Calculated properties

At the r²SCAN+rVV10 level, monoclinic cesium cadmium telluride Cs2Cd3Te4 (P2/c, monoclinic) shows a shear modulus of 10 GPa and a Young's modulus of 27 GPa.

At the r2SCAN meta-GGA level, cubic As3Lu3TeZn (I-43m, cubic) shows an energy of formation of -1.27 eV/atom.